| Formula | Symmetry | System | Functional | Remark | Result |
|---|---|---|---|---|---|
| NiSnO3 | R-3 | - | hybrid DFT (HSE06) | - | largest atom-resolved magnetic moment 1.72 Bohr magnetons; magnetisation μ_0M 0.00 T; energetic preference for ferromagnetism over the lowest-lying alternative ordering -2 meV per magnetic atom |
| LaCuW2O8(11-2) surface | P-1 | - | DFT (r2SCAN) | - | specific surface energy 0.62 J m-2 |
| Ag2CdSiSeS3 | Cm | - | DFT (r2SCAN) | - | enthalpy of formation -0.53 eV atom⁻¹ |
| AgAlSnS4 | I-4 | - | DFT (r2SCAN) | - | density 3.75 g cm⁻³; signed distance to the hull of all other phases (positive above) 28 meV per atom; E_coh per atom 3.77 eV atom⁻¹ |
| ordered Cd0.2Zn0.8Te0.2Se0.8(152) surface | Imm2 | - | DFT (r2SCAN) | - | specific surface energy 0.35 J m-2 |
| CuMg14AlO16 | Pmmm | - | r2SCANh | - | magnetization M 0.00 Bohr magnetons per atom |
| Ce5Ga2Ge | I4/mcm | - | DFT (r2SCAN) | - | density 7.05 g cm⁻³; signed distance to the hull of all other phases (positive above) 13 meV per atom; E_coh per atom 4.25 eV atom⁻¹; total DOS at the Fermi energy 1.22 per eV per atom |
| Ti2GeSi3 | Pmmn | - | DFT (r2SCAN) | - | B_0 130 GPa |
| Ca2Ge3O8 | C2/m | - | G0W0@r2SCAN | - | bandgap calculated with G0W0 5.97 eV |
| ZnSc6S4 | Cmcm | - | DFT (r2SCAN) | - | enthalpy of formation -1.63 eV atom⁻¹ |
| CaRhBi | Pnma | spin polarization neglected | DFT (r2SCAN) | - | enthalpy of formation -0.65 eV atom⁻¹ |
| ZnInAlO4(010) surface | Cmcm | - | DFT (r2SCAN) | - | specific surface energy 1.30 J m-2 |
| BaCuScS3 | Cmcm | - | DFT (r2SCAN) | - | volume per atom 21.4 Å3/atom |
| HfZr4N4 | C2/m | - | r2SCAN+rVV10 | - | B_0 225 GPa |
| Cd2SiS4 | I-42m | - | DFT (r2SCAN) | - | enthalpy of formation -0.80 eV atom⁻¹ |
| V2GeC | P63/mmc | (10-11) surface | DFT (r2SCAN) | - | specific surface energy 2.05 J m-2 |
| LuZnFeO4 | R3m | - | hybrid DFT (HSE06) | - | volume per atom 12.2 Å3/atom |
| PbHf2O5(100) surface | Cmmm | - | DFT (r2SCAN) | perhaps lowered by a distortion | specific surface energy 0.85 J m-2 |
| Pd8HfO(Se2O5)6(Se2O6)(SeO3) | P1 | - | r2SCAN+rVV10 | - | magnetization M 0.00 Bohr magnetons per atom |
| Zr5NbC6 | C2/m | - | DFT (LDA) | - | enthalpy of formation -0.90 eV atom⁻¹ |
| (As3S4)(AsF6) | Pbcm | - | r2SCAN+rVV10 | - | density 3.37 g cm⁻³; signed distance to the hull of all other phases (positive above) 67 meV per atom; E_coh per atom 3.44 eV atom⁻¹ |
| Pt6ZnIn(111) surface | P4/mmm | - | DFT (r2SCAN) | - | specific surface energy 1.64 J m-2 |
| Gd2O2(CN2) | P-3m1 | - | DFT (r2SCAN) | - | enthalpy of formation -2.32 eV atom⁻¹ |
| Nb12InSn3(114) surface | Pmmm | - | DFT-PBEsol | - | work function 4.05 eV |